First-principles data

diamond cubic Si, substitutional Ag (Ag_Si), charge 0, spin 1/2, about Cs symmetry, nucleus: Si with 3 Si at 2.33 to 2.35 Å and 1 Ag at 2.47 Å, with the most spin, mean of 2 alike / PBEsol on HSE06 geometries (remark: not the lowest state that a search found; not HSE06's ground state; may be spin-contaminated; sensitive to the k-mesh; rough, as it's sensitive to the k-mesh; the isotropic part lacks core polarization) / isotropic ²⁹Si hyperfine coupling a: -80.7 MHz / axial ²⁹Si hyperfine coupling b (A∥ = a + 2b): -23.2 MHz